{"compound": "β-Si3N4(0001) with 6.0 OH and 6.0 NH per nm²", "system": "etch step (*N)2(*NH)SiF + HF(g) + HF(g) → (*N)(*NH)SiF2 + *NH + HF(g) (HF breaking the Si-N back bond (to *N), with a second HF as the proton's relay), 1.50 nm² cell", "method": "HSE06-D3(BJ)//r2SCAN+rVV10 with a CCSD(T) cluster correction", "remark": "not checked against measurements; a better way to the gas may need less; the surface is metastable, as it has a lower form", "desorption energy of the gas-phase product [eV]": 0.22}
{"compound": "α-cristobalite SiO₂(101) surface with a single-silanol density of 4.9 nm⁻²", "system": "reaction O-Hf(NEtMe)3* + NH3 → O-Hf(NH2)(NEtMe)2* + HNEtMe (co-reactant's ligand exchange; following O-H* + Hf(NEtMe)4 → O-Hf(NEtMe)3* + HNEtMe; the grafted Hf is bonded to one O and one OH of the surface), 1.63 nm² cell", "method": "ωB97M-V//r2SCAN+rVV10", "remark": "not checked against measurements; includes a rearrangement after desorption; other bonds change too", "product desorption energy [eV]": -1.12}
{"compound": "NiAl(110), terrace coverage 1.1 F/nm²", "system": "etch step *Al + *F → AlF(g) (the Al is an adatom, and takes F from the terrace), 0.92 nm² cell", "method": "RPBE//r2SCAN+rVV10", "remark": "not checked against measurements", "E_des of the gaseous product [eV]": 1.87}
{"compound": "Si(100)-(2×1), with one Cl on each dimer atom", "system": "etch step (*Si)SiCl3 + Cl(g) → *Si• + SiCl4(g) (Cl• breaking the last Si-Si back bond; once the site has reacted with 2 Cl2), 1.18 nm² cell", "method": "r2SCAN+rVV10", "remark": "not checked against measurements; includes the strain of a crowded layer; its electronic state is in doubt", "E_des of the gaseous product [eV]": 0.32}
{"compound": "Si(001)-(2×1):Cl", "system": "reaction SiH4(g) + Cl* → H* + SiH3Cl(g) (exchange with a surface group; the two bonds swap partners) at a surface Ge atom next to Si, 2.36 nm² cell", "method": "rev-vdW-DF2//r2SCAN+rVV10", "remark": "not checked against measurements; includes a rearrangement after desorption; other bonds change too", "product desorption energy [eV]": -0.12}
{"compound": "Ir(111) with its terrace covered by 1.0 Br per nm²", "system": "etch step *IrBr2 + *Br → IrBr3(g) (the Ir is an adatom, and takes Br from the terrace), 1.02 nm² cell", "method": "RPBE//r2SCAN+rVV10", "remark": "not checked against measurements; the open-shell product is less sure; the product is barely a minimum", "E_des of the gaseous product [eV]": 2.90}
{"compound": "Ti(0001) with its terrace covered by 5.1 Cl per nm²", "system": "etch step *TiCl2 + *Cl → TiCl3(g) (the Ti is an adatom, and takes Cl from the terrace), 1.19 nm² cell", "method": "r2SCAN+rVV10", "remark": "not checked against measurements; r2SCAN+rVV10's magnetism here may be an artefact; the open-shell product is less sure; the product is barely a minimum", "E_des of the gaseous product [eV]": 4.67}
{"compound": "hydroxylated monoclinic HfO₂(1̄11) with 2.3 terminal and 2.3 bridging OH/nm²", "system": "reaction O-Hf(C5H5)(NMe2)2* + H2O → O-Hf(C5H5)(NMe2)(OH)* + HNMe2 (co-reactant's ligand exchange; following O-H* + HfCp(NMe2)3 → O-Hf(C5H5)(NMe2)2* + HNMe2; the grafted Hf is bonded to two O of the surface), 1.31 nm² cell", "method": "RPBE//r2SCAN+rVV10", "remark": "not checked against measurements; includes a rearrangement after desorption", "product desorption energy [eV]": -2.16}
{"compound": "Ge(110), with one H on each top Ge atom", "system": "etch step (*Ge)(*GeH)2GeH + HBr(g) → (*Ge)(*GeH)2GeBr + H2(g) (HBr replacing H), 1.36 nm² cell", "method": "HSE06-D3(BJ)//r2SCAN+rVV10 with a CCSD(T) cluster correction", "remark": "not checked against measurements; includes a rearrangement after desorption", "desorption energy of the gas-phase product [eV]": -0.60}
{"compound": "hydroxylated β-Ga2O3(010), with 5.8 terminal OH and 5.8 bridging OH per nm²", "system": "reaction O-H* + Sn(tBu)(NMe2)3 → O-Sn(tBu)(NMe2)2* + HNMe2 (first ligand exchange), 1.37 nm² cell", "method": "r2SCAN+rVV10", "remark": "not checked against measurements; includes a rearrangement after desorption; other bonds change too", "product desorption energy [eV]": 0.10}